Calculated properties

| Crystal | Space group | System | Functional | Remark | Result |
|---|---|---|---|---|---|
| ordered Ge2.5Si0.5N4 | Pm | In atom occupying a Ge lattice site (In_Ge) (site 1 of 5), substituted fraction x = 1/10 | GGA-PBEsol | - | lattice constant a 8.043 Å; lattice constant b 3.082 Å; lattice constant c 8.095 Å; mean distance from the doped site to its 4 nearest neighbours 2.038 Å; change in volume per atom 3.476 % |
| ScAlIn2O6 | R3 | - | GGA-PBEsol | - | density 5.825 g/cm³; mean distance to the nearest neighbour 1.989 Å; lattice constant a 5.295 Å; lattice constant c 14.00 Å; mean distance from In to its 6 nearest neighbours 2.189 Å; mean distance from Al to its 6 nearest neighbours 1.949 Å |
| ordered Sn0.25Si0.75 | P-4m2 | neutral Si monovacancy (V_Si) (next to 2 Si and 2 Sn), 32-atom host supercell, Si-rich regime | PET-OMat-S (machine-learned potential) | - | formation energy 2.0 eV |
| IrCoSi4 | R-3m | - | GGA-PBEsol | - | volume 14 Å³ per atom |
| SnSi2 | Imm2 | (010) facet, 18.4 Å layer with hydrogen surface passivation | r²SCAN | - | theoretical band gap 0.7 eV |
| Cu2ZnGeTe4 | I-42m | neutral antisite Cu on the Ge sublattice (Cu_Ge), (001) biaxial strain ε = -0.5% (indexed on the ordered crystal's axes), 32 atoms per cell | GGA-PBEsol | - | theoretical gap between filled and empty levels 0.000 eV |
| AgAl6 | R-3 | - | revPBE | - | density of states within about 0.2 eV of the Fermi level 0.358 states/eV per atom |
| MgLiBi | F-43m | (110) surface, 7.0 Å film | GGA-PBE | doubtful: the cells may differ in a second way, such as a distortion that only some of them made, so their differences needn't come from the stated change | mean distance to the nearest neighbour 2.772 Å; distance between the film's outermost nuclei 6.531 Å; shortest distance between two atoms 2.701 Å |
| GeC | P63/mmc | 2D form, 5-layer | HSE | - | theoretical smallest direct gap 1.195 eV |
| LaTaO4 | Cmc21 | N substituting for O (site 1 of 4), 12.5% N | HSE06@PBE | - | theoretical widest gap near the Fermi level 2.236 eV; theoretical gap between filled and empty levels 1.666 eV; net spin moment of the cell 1 μB; largest spin moment on one atom 0.259 μB |
| CaPd2P2 | I4/mmm | (100) facet, 8.2 Å slab | GGA-PBEsol | - | work function 4.1 eV |
| In3AlO6 | R3 | - | GGA-PBEsol | - | bulk modulus 178 GPa |